DFT results

When N migration by the interstitial mechanism in WC [P-6m2] (at rest N takes a site of C and pushes that atom out, in the fastest direction, nearly isotropic, under 1 bar each of NH3 and H2, as if the solution stayed dilute and no compound formed) is calculated with r²SCAN+rVV10 + harmonic transition-state theory on rescaled r²SCAN geometries and vibrations (remark: not checked against measurements; a lower path may have been missed), the log10 permeability in atoms/(m·s) at 100 °C is -70.1, the log10 permeability in atoms/(m·s) at 400 °C is -28.0 and the log10 permeability in atoms/(m·s) at 800 °C is -8.3.

When rs-Zn₀.₆₇Mg₀.₃₃O with 16.7 cation% Sr (fully relaxed Zn₂₄Mg₁₆Sr₈O₄₈ supercell, one special quasi-random structure) is calculated with r²SCAN+rVV10 (remark: the same calculation in HSE06 missed its lab check), the calculated VBM–CBM gap (counting any defect levels) is 2.46 eV.

We ran PBEsol on the band of the rock of CH2 bonded to C and N (mixed with the rock of CH3 bonded to C; one mode per cell) at the reacting site after the step N-H* + Hf(NEtMe)4 → N-Hf(NEtMe)3* + HNEtMe on β-phase Si₃N₄ (0001) surface with areal densities of 6.0 NH₂/nm² and 6.0 NH/nm² (1.5 nm² surface cell) (remark: not checked against measurements; the product may have lower forms) and found that its out-of-plane IR intensity per cell is 0.1 km/mol.

When the aqueous cleavage of the Si-Si bond of Si(OH)3-SiH2PH2 (a cluster model of phosphorus-doped silicon) by water (+3 explicit H2O, pure H2O, associative) is calculated with PBE0-D3(BJ)/SMD//B3LYP-D4 (remark: this method missed its lab check; the change with temperature is unreliable), the log10 of the Eyring rate constant per bond (s⁻¹) in pure water at 80 °C is -2.2 and the log10 of the Eyring rate constant per bond (s⁻¹) in pure water at 160 °C is -1.2.

We ran optB86b-vdW on r²SCAN geometries on magnesium diffusion via vacancies in hexagonal Ti₂AlC [P6₃/mmc] (occupying the Al lattice site, associated with a missing Al atom) (remark: the same calculation in r2SCAN missed its lab check) and found that its activation energy of diffusion at a fixed vacancy concentration is 0.79 eV.

We ran RPBE at r²SCAN's lattice on Si on La's site next to Sr on La's site in hexagonal La2O3 [P-3m1] (charge -2, C1 symmetry, local vibrational mode: the 2nd highest of 2, mainly a stretch of O-Si) (remark: its lab check passed, but had no case like this; the structure may be metastable in r2SCAN) and found that its vibrational frequency in the harmonic approximation is 646 1/cm.

When an O atom (bonded to 2 Ga; 3.34 Å from the defect) at interstitial H (charge +1; as a hydroxyl; nearest metals Ga at 2.5 Å, In at 2.7 Å, In at 2.9 Å, Zn at 3.1 Å and Ga at 3.1 Å) in amorphous phase of In-Ga-Zn-O with 2:3:1 cation stoichiometry is calculated with r2SCAN (remark: not checked against measurements; a learned potential made the glass; without the cell's charged background, about 0.2 eV higher per unit of positive charge; with the core hole its sign may differ), the O 1s binding energy shift without final-state effects, relative to the O average in the defect-free film is -0.55 eV and the initial-state O 1s core-level binding energy shift relative to the same atom in the defect-free structure is 0.08 eV.

We ran transition-state theory on rev-vdW-DF2//r²SCAN+rVV10 on the reaction O-H* + AlMe2(OiPr) → O-AlMe(OiPr)* + CH4 (first ligand exchange) on wurtzite-phase ZnO(0001) ALD starting surface with 5.6 bridging hydroxyls (OH) per nm² (1.08 nm² supercell) (remark: r2SCAN+rVV10 missed its lab check on barriers; the polar slab has an unscreened field) and found that its lg(k/s⁻¹), intermediate → TS, at 100 °C is 0.5, its lg(k/s⁻¹), intermediate → TS, at 200 °C is 3.1, its lg(k/s⁻¹), intermediate → TS, at 300 °C is 4.8 and its lg(k/s⁻¹), intermediate → TS, at 400 °C is 6.0.

We ran HSE06 ΔSCF on r²SCAN+rVV10 geometries on a C atom (bonded to 3 H and C; 1.8 Å above the adsorbate-free surface's top heavy atom) of intact adsorbed Hf(MeCp)2Me(OMe) on dehydrated a-SiO₂ (strained, exposed Si sites, 1.4 free OH nm⁻²) (at a coverage of 0.69/nm²) (remark: not checked against measurements; one small patch, and a learned potential made the glass; the surface is metastable, as it has a lower form) and found that its core-level C 1s binding-energy shift (relative to C bonded to 3 H and C in gaseous Hf(MeCp)2Me(OMe), 1.50 Å from its heavy neighbour) is -0.06 eV.

When the reaction RuCp2* → Ru(Cp)* + (Cp)* on Ru(10-15) precovered with 8.9 CO per nm² (supercell area of 1.69 nm²) is calculated with optB88-vdW//rev-vdW-DF2 (remark: the same calculation in rev-vdW-DF2 missed its lab check on clean surfaces' barriers; the saddle has no imaginary mode on a rigid slab), the TS energy shift, covered minus clean surface, gas-referenced is 2.48 eV.

When the reaction Ir(EtCp)(chd)* → Ir(cyclo[C(CHCH3)CHCHCHCH])(chd)* + H* on Ir(211) precovered with 7.7 O per nm² (1.82 nm² cell, chd: 1,3-cyclohexadiene) is calculated with harmonic transition-state theory on rev-vdW-DF2 (remark: this method missed its lab check on clean surfaces' barriers; an adsorbate's ring lies on the surface, and has nearly left its metal; DFT didn't follow the whole path; may be too fast, as any rise to the separated fragments isn't counted), the log10(kf/s⁻¹) at 200 °C is 4.6, the log10(kf/s⁻¹) at 300 °C is 6.0 and the log10(kf/s⁻¹) at 400 °C is 7.1.

When an O atom (bonded to 1 In and 3 Zn; 3.37 Å from the defect) at interstitial H (charge -1; as H on metal; nearest metals Zn at 1.6 Å, Zn at 1.8 Å, Zn at 2.5 Å, In at 2.9 Å and Zn at 3.3 Å) in non-crystalline In-Zn oxide of metal composition In:Zn = 1:2 is calculated with HSE06 on r²SCAN geometries (remark: such values missed their lab check; a learned potential made the glass; usually not the lowest form at this charge), the ¹⁷O quadrupole coupling C_Q (eQV_zz/h) is -3.13 MHz.

We ran HSE06 on r²SCAN geometries on an O atom (bonded to 1 In and 3 Ga; 3.11 Å from the defect) at interstitial H (charge +1; as a hydroxyl; nearest metals In at 2.5 Å, In at 2.5 Å, In at 2.7 Å, Ga at 2.7 Å and Ga at 2.7 Å) in non-crystalline In-Ga oxide of metal composition In:Ga = 1:2 (remark: such values missed their lab check; a learned potential made the glass) and found that its ¹⁷O quadrupole coupling C_Q (eQV_zz/h) is -2.22 MHz.

When H atom transfer from adsorbed CH₃NCH to the Si-terminated Mo₅Si₃(110) surface, leaving CH₃NC* is calculated with optB88-vdW//rev-vdW-DF2 (remark: not checked against measurements), the reaction energy with each species adsorbed separately is 0.38 eV.

We ran HSE06 on r²SCAN geometries on an O atom (bonded to 3 Ga; 2.30 Å from the defect) at interstitial H (charge -1; as H on metal; nearest metals Ga at 1.7 Å, Ga at 1.8 Å, Ga at 2.7 Å, Ga at 3.2 Å and Ga at 3.2 Å) in non-crystalline In-Ga oxide of metal composition In:Ga = 1:5 (remark: such values missed their lab check; a learned potential made the glass; usually not the lowest form at this charge) and found that its ¹⁷O quadrupole coupling C_Q (eQV_zz/h) is 5.80 MHz.

We ran HSE06 on Zn on Al's site near the interface of amorphous Al2O3 on amorphous InGaZnO4 (4.9 Å into the amorphous Al2O3 from interface 2, at a site bonded to 5 O) (remark: one site in one model) and found that its total spin magnetic moment (q = 0) is 1 μB, its length of the shortest bond formed by the Zn atom, with O, charge state 0 is 1.873 angstrom, its intrinsic atomic orbital (IAO) partial charge of Zn in charge state 0 is 1.57 e and its Hirshfeld spin on the main spin-bearing atom, O, q = 0 is 0.79 μB.

We ran r²SCAN+rVV10 on monolayer MoSe₂ with an adsorbed Mg_3 cluster (minimum-energy piled-up or vertical arrangement) and found that its shortest Mg-Mg bond length in the cluster is 3.00 angstrom, its d_min to surface Se is 2.74 angstrom, its Bader charge transfer from the cluster to the support (positive when the cluster loses electrons) is 1.68 e, its Hirshfeld net spin population N↑ − N↓ of the cluster is 0.3 μB and its adhesion energy relative to the free cluster frozen in its supported geometry (positive = bound) is 1.34 eV.

When the reaction SiCl₂N(CH₃)₂* → N(CH₃)₂* + SiCl₂* on Mo/Si-terminated tetragonal MoSi₂(110) is calculated with rev-vdW-DF2 (remark: this method missed its lab check), the energy barrier for the surface reaction from the adsorbed initial state is 0.95 eV.

When the Hf_{Zr}–Sc_{Zr} complex in m-ZrO₂ (defect charge of -1) is calculated with r2SCAN (remark: such values missed their lab check), the initial-state chemical shift of the oxygen 1s binding energy for one atom 3.0 Å from the centre of the defect, referenced to the perfect lattice is -0.16 eV, the initial-state chemical shift of the oxygen 1s binding energy for one atom 3.1 Å from the centre of the defect, referenced to the perfect lattice is -0.38 eV, the initial-state ΔEB(O 1s), defective minus perfect crystal, for a single atom 3.3 Å from the defect centre (lower signed value of 2 site types there) is -0.39 eV, the O 1s BE shift vs. defect-free bulk in the initial-state approximation (single atom 3.3 Å from the defect centre, higher-valued of 2 environments at this distance) is -0.19 eV, the initial-state ΔEB(O 1s), defective minus perfect crystal, for a single atom 3.6 Å from the defect centre (lower signed value of 2 site types there) is -0.45 eV and the O 1s BE shift vs. defect-free bulk in the initial-state approximation (single atom 3.6 Å from the defect centre, higher-valued of 2 environments at this distance) is -0.20 eV.

When a RuAl(110)/Pca2_1-Hf₀.₅Zr₀.₅O₂(001)/RuAl(110) heterostructure under short-circuit boundary conditions (8 cation planes thick, ordered alloy, CsCl-type RuAl strained to fit the film, abrupt single-domain model, polarization counted from cubic fluorite, with 1/2 O added and 1/2 H added for each outermost cation at its top interface, polarized away from the top interface) is calculated with RPBE on r²SCAN+rVV10 geometries (remark: not checked against measurements), the top-interface n-type SBH change from its stoichiometric value is -0.01 eV.

We ran RPBE on rescaled r²SCAN geometries on a freestanding 2.93-nm-thick (010)-oriented thin film of orthorhombic TiSi₂ [Cmcm] (slab of 21 atomic planes cleaved to leave Si 1.99 Å above the underlying Ti plane on each face, conduction along [100] at 300 K) (remark: not checked against measurements) and found that its ballistic conductance per unit width at E − EF = -0.2 eV is 16.8 G₀/nm, its ballistic conductance per unit width at E − EF = -0.1 eV is 15.9 G₀/nm, its ballistic conductance per unit width at E − EF = +0.1 eV is 14.6 G₀/nm and its ballistic conductance per unit width at E − EF = +0.2 eV is 14.0 G₀/nm.

When an O atom (bonded to C and Hf, and to Mo of the surface; one of 3 alike) of intact adsorbed Hf(OEt)4 on bare Mo(110) (coverage 0.65 per nm²) is calculated with RPBE ΔSCF on r²SCAN+rVV10 geometries (remark: not checked against measurements), the core-level O 1s binding-energy shift (relative to O bonded to C and Hf in gaseous Hf(OEt)4, a mean over 4 such atoms, after adding the adsorbate-free surface's work function) is -0.61 eV.

We ran r²SCAN+rVV10 on the reaction C2H5* → C2H5(g) (desorption of a radical) at a surface Ga atom on otherwise bare GaAs(110) (an adjacent As free of adsorbates, cell area 1.35 nm²) (remark: not checked against measurements) and found that its energy change on desorption is 1.17 eV.

When layered hexagonal phase of AlN containing calcium at 8.33% and zirconium at 8.33% of the cation sites, constrained to stay flat (-3% biaxial strain relative to the wurtzite phase's (0001) plane, one Al₄₀Ca₄Zr₄N₄₈ SQS cell) is calculated with HSE06 on r²SCAN+rVV10 geometries (remark: not checked against measurements), the energy referenced to the wurtzite film is 573.6 meV per formula unit.

We ran ωB97X-D3(BJ) on the post-reaction complex of the ligand exchange TaH₃F₂ + SiH₄ → TaH₄F + SiH₃F in the gas phase (total electron spin 0) and found that its S_rel (298 K, 1 bar, separated reactants as zero) is -136.9 J/(mol K), its Ta–Si distance for the extra bond between the two reactants is 2.64 angstrom, its MBO(Ta–Si) for the additional bond between reactants 1 and 2 is 0.53, its Ta–H distance for the extra bond between the two reactants is 1.89 angstrom, its MBO(Ta–H) for the additional bond between reactants 1 and 2 is 0.42 and its overall charge on the first reactant's atoms by Hirshfeld (stockholder) partitioning is -0.18 e.

We ran PBE0-D3(BJ)/SMD//B3LYP-D4 with no outer waters on the aqueous conversion of [Hf(C3H2O4)2(OH)(H2O)2]⁻ (pentagonal bipyramidal, singlet, ligand bound by 4 carboxyl O) to [Hf(C3H2O4)2(OH)(H2O)]⁻ (octahedral, singlet, ligand bound by 4 carboxyl O) (balanced by liquid water; ligand, in any protonation state: malonate) (remark: not checked against measurements) and found that its standard Gibbs energy change at 25 °C is -8.3 kJ mol⁻¹.

We ran r2SCAN on an In atom (bonded to 5 O; to 4 O without the defect; 3.99 Å from the defect) at an O vacancy with one H 2.6 Å away (charge -1; as H on metal; the missing O was bonded to 2 In and 2 Zn; the metals nearest to the vacant site are Zn at 1.6 Å, In at 1.9 Å, In at 2.1 Å, Zn at 2.5 Å and Zn at 3.5 Å) in amorphous phase of In-Ga-Zn-O with 2:1:1 cation stoichiometry (remark: such values missed their lab check, which had only other elements; a learned potential made the glass; metals trap two of the electrons, and in HSE06 such forms are almost never as stable as charge +1) and found that its ¹¹⁵In C_Q is 240 MHz and its asymmetry ηQ of the quadrupole coupling tensor is 0.61.

When the Pb_{Mg} defect in rock-salt MgO (spin-polarized, total moment 0 μB at charge state +2 and 1 μB at charge state +1) is calculated with DD-r²SCAN (remark: from an extrapolated curve; such barriers missed their lab check, and real ones can be far lower), the classical barrier for electron capture at charge state +2 (configuration-coordinate diagram) is 1.39 eV.

We ran PBEsol on r²SCAN geometries on solute Y atoms in orthorhombic TiSi [Pnma] (chemical potentials bounded by the elemental phases or spontaneous vacancy formation, competing compounds not considered) (remark: the same calculation in r2SCAN missed its lab check) and found that its equilibrium Ea for Ti-vacancy-assisted diffusion from the ground-state site, Ti-rich is 6.71 eV and its equilibrium activation energy Q for diffusion via Ti vacancies in the Si-rich limit, measured from its lowest-energy site is 5.00 eV.

When the ligand transfer F* + Sn(acac)2 → acac* + SnF(acac), which hands acac to a top Mg atom (originally bonded to 5 F) on MgF2(110) (1.58 nm² cell) is calculated with r²SCAN+rVV10, the product-state length of the new O-Mg bond is 1.94 angstrom.

We ran PBE0-D3(BJ)//ωB97X-D3(BJ) on gaseous Pt(MeCp)Me2(NH2) (name: amidodimethyl(methylcyclopentadienyl)platinum) (remark: not checked against measurements) and found that its vertical ionization energy is 7.78 eV, its adiabatic IP is 6.69 eV, its adiabatic electron affinity EA_ad (anion undergoes rearrangement) is 0.99 eV and its VDE of the anion after isomerisation is 2.80 eV.

When the surface reaction AlH₂(CH₃O)* → AlH(CH₃O)* + H* on aluminum-terminated D023-ZrAl₃(110) is calculated with harmonic transition-state theory on rev-vdW-DF2 (remark: this method missed its lab check on barriers), the log10(kf/s⁻¹) at 200 °C is 11.1, the log10(kf/s⁻¹) at 300 °C is 11.5, the log10(kf/s⁻¹) at 400 °C is 11.8, the log10 of the reverse rate constant in s⁻¹ at 300 °C, per site at unit coverages is 12.0 and the log10 of the reactive uptake coefficient per gas-surface collision at T = 300 °C is 0.0.